Simulation summary

When ScNiGe3 (space group Cmmm) is calculated with r²SCAN, the germanium 4p occupation number per atom is 2.9 and the occupied Ge 4p band centre relative to EF is -4.05 eV.
We ran r²SCAN on CuGa12Al6 (space group R-3) and found that its copper 3d occupation number per atom is 9.7, its occupied Cu 3d band centre relative to EF is -3.70 eV, its gallium 4s occupation number per atom is 1.1, its occupied Ga 4s band centre relative to EF is -5.87 eV, its gallium 4p occupation number per atom is 2.0 and its occupied Ga 4p band centre relative to EF is -3.86 eV.
When Ca2AcUO6 (space group R3) is calculated with r2SCAN+U, the actinium 6d occupation number per atom is 1.1, the occupied Ac 6d band centre relative to the VBM is -3.23 eV, the actinium 5f occupation number per atom is 0.4, the occupied Ac 5f band centre relative to the VBM is -2.59 eV, the uranium 6d occupation number per atom is 1.6 and the occupied U 6d band centre relative to the VBM is -3.75 eV.
When CaMoON₂ (space group P1, #1) is calculated with r²SCAN, the molybdenum 4d occupation number per atom is 3.7, the occupied Mo 4d band centre relative to the VBM is -4.20 eV, the oxygen 2p occupation number per atom is 5.1, the occupied O 2p band centre relative to the VBM is -3.12 eV, the nitrogen 2p occupation number per atom is 4.1 and the occupied N 2p band centre relative to the VBM is -2.71 eV.